Calculated properties

crystal  system  theory  remark  result
wurtzite AlN with Nd on 8.33% of the cation sites  stress-free, one quasi-random Al44Nd4N48 cell  DFT (PBEsol)  the same calculation in r2SCAN+rVV10 missed its lab check  high-frequency relative permittivity ε∞ perpendicular to c 5.03; ε∞ parallel to c 5.20
a-InGaZnO₄ (cooling rate 3 K/ps)  Zn atom (bonded to 4 O; 3.60 Å from the defect) at an O vacancy holding one H (charge -1; as H on metal; the missing O was bonded to 2 Ga and 1 Zn; nearest metals Ga at 1.6 Å, Zn at 1.7 Å, Ga at 2.1 Å, Ga at 3.1 Å and Zn at 3.5 Å)  r2SCAN meta-GGA  such values missed their lab check; a learned potential made the glass; it may ionize in a larger cell; metals trap two of the electrons, and in HSE06 such forms are almost never as stable as charge +1  ⁶⁷Zn quadrupole coupling C_Q (eQV_zz/h) -18.7 MHz; asymmetry parameter of the nuclear quadrupole interaction 0.58
gas-phase dissociation PbMe2⁻ → PbMe + CH3⁻  -  ωB97M-V//ωB97X-D3(BJ)  not checked against measurements  reaction energy for dissociation at 0 K 2.46 eV
orthorhombic Hf0.5Zr0.5O2(100) on amorphous Al2O3  mean line of the regular O atoms inside the amorphous Al2O3 in a stack  r2SCAN ΔSCF on HSE06 geometries  one small model of the interface; the alloy is an ordered stand-in; includes this model's interface dipole  O 1s XPS chemical shift referenced to the mean line in the interior of the orthorhombic Hf₀.₅Zr₀.₅O₂ 0.95 eV